Calculated properties

SiH3⁻ formation via Sn atom loss upon electron attachment to gas-phase Sn(SiH3); B2GP-PLYP-D3(BJ)//ωB97X-D3(BJ) (remark: not checked against measurements; an atom's spin-orbit lowering may be too small); 0 K thermochemical threshold energy 0.93 eV
cyclo[CHCHCHCHCHCHCHCH](ads) on Cu(111); detailed balance with unit sticking on rev-vdW-DF2 (remark: this method missed its lab check on binding energies); desorption rate constant at 200 °C, log10(k/s⁻¹) -1.1; desorption rate constant at 300 °C, log10(k/s⁻¹) 2.1; desorption rate constant at 400 °C, log10(k/s⁻¹) 4.3
amorphous SiBCN with 8% H (modelled as Si28B24N54C8H10), reaction Si-C + H2O → Si-OH + H-C of one molecule with one Si-C bond, at one 1.82 Å bond picked for a low transition state, with the attacked Si bonded to 3 N and 1 C, and the leaving C to 1 B and 2 Si at angles of 106° and 133° to the bond, at the transition state; r2SCAN+rVV10 (remark: the glass is a bond-switching model; other bonds change too; the attacked bond doesn't fully break); magnitude of the imaginary frequency with all other glass atoms fixed 1106 1/cm; distance between the attacked Si and the leaving C 1.89 Å; separation between the Si under attack and the incoming molecule's O 2.17 Å; interatomic distance between the reacting molecule's O and the migrating H 1.30 Å; distance between the leaving-group carbon and the transferring hydrogen 1.35 Å
amorphous SiO2 film surface with an areal OH density of 4.1/nm², reaction [C2H3O2]* + HfCp2Cl2 → Cl* + [C2H3O2]Hf(C5H5)2Cl (HfCp2Cl2 = dichlorobis(cyclopentadienyl)hafnium) at a full inhibitor layer of acetic acid (bound by AcOH + OH* → C2H3O2* + H2O; 3.4 per nm²), cell footprint 1.45 nm²; r2SCAN+rVV10 (remark: not checked against measurements; a spectator ligand has slipped on or left its metal; from a constrained structure, not a true saddle; one patch of a glass that a learned potential made; the slab has a lower form); transition-state level, with the zero of energy at the separated reactants 1.37 eV; transition-state energy relative to the adsorbed state 2.30 eV
amorphous oxide with a metal composition of In:Ga:Zn = 1:1:2, O atom (bonded to 2 In and 1 Zn; to 2 In and 2 Zn without the defect; 2.21 Å from the defect) at an O vacancy (charge +2; the missing O was bonded to 1 In and 3 Zn; nearest metals In at 2.1 Å, Zn at 2.3 Å, Zn at 2.5 Å, Zn at 2.8 Å and Ga at 3.4 Å); r²SCAN (remark: not checked against measurements; a learned potential made the glass; without the cell's charged background, about 0.2 eV higher per unit of positive charge; with the core hole its sign may differ); O 1s XPS binding energy shift (initial-state approximation) referenced to the mean of all O sites in the defect-free film -0.07 eV; initial-state O 1s core-level shift (CLS) from the same atom's binding energy in the pristine structure 0.11 eV
Al(N(CH3)2)Br2(ad) dissociation to Al(N(CH3)2)Br(ad) + Br(ad) over Al3Ti(110) (Al termination); rev-vdW-DF2 (remark: this method puts whole depositions too far uphill); surface reaction energy ΔE, each adsorbate in its own cell 0.13 eV
hydroxylated MgO(111), with 13.1 bridging OH per nm², after replacing 6.6 OH per nm² by Cl, 0.92 nm² cell; HSE06//r2SCAN+rVV10; valence band maximum of the slab's upper half relative to vacuum -7.29 eV
one additional Cu atom in an amorphous SiO2 network carrying one OH group per six Si atoms, most stable site in each amorphous cell, cell-averaged; HSE06 on r2SCAN geometries (remark: not checked against measurements; the glass is a bond-switching model); transition level ε(2+/+) measured from the VBM 1.39 eV; transition level ε(+/−) measured from the VBM 5.04 eV